## elementary step CH3C(C)C(CH)CH3* + * → CH3C(C)C(C)CH3* + H* on Ru(10-11)
r²SCAN+rVV10//rev-vdW-DF2 results
remark: the same calculation in rev-vdW-DF2 missed its lab check
activation barrier from the adsorbed reactant: 0.46 eV

## reaction Mo((CH3)3CN)2(N(CH3)2)2* → Mo((CH3)3CN)2(N(CH3)2)* + N(CH3)2* on Mo(110) precovered with 4.6 H per nm², lateral cell area: 1.75 nm²
rev-vdW-DF2 results
remark: this method missed its lab check on clean surfaces' barriers
activation barrier from the adsorbed reactant: 0.69 eV
energy of the transition state relative to the gas-phase reactant: -3.91 eV
energy of the transition state less that on the clean surface, both relative to the gas: 0.05 eV

## the reaction H2* → 2 H* on Rh(111) precovered with 1.3 acac per nm², 1.57 nm² cell, acac: acetylacetonate
rev-vdW-DF2 results
remark: this method missed its lab check on clean surfaces' barriers; it may split as it lands
activation barrier from the adsorbed reactant: 0.02 eV

## elementary step SiHF2* + * → SiF2* + H* on Ir(211)
r²SCAN+rVV10//rev-vdW-DF2 results
remark: the same calculation in rev-vdW-DF2 missed its lab check; the saddle is mainly another motion than the bond's breaking
activation barrier from the adsorbed reactant: 0.06 eV